Computed values

crystal	symmetry	case	functional	theoretical band gap Eg [eV]
Nb2P3	Cmcm	-	PBEsol+DMFT	0.00
monoclinic Bi₂InS₄I	C2/m	+1.5% biaxial strain in the (001) plane	HSE06	2.03
rhombohedral Ta₇Cr₆	R3̄m	-	r2SCAN	0.00
rhombohedral TiSnZrS₃Se₃	R3	-	SCAN0	1.61
monoclinic BeSnPSb	Cc	-	SCAN	0.26
InGa3Al3Sb7	R3m	-	TM	0.28
rhombohedral Li₃NbS₃Se	R3m	-	r2SCAN	2.96
double perovskite Ba2CdWO6	Fm-3m	-	HSE06@PBE	4.83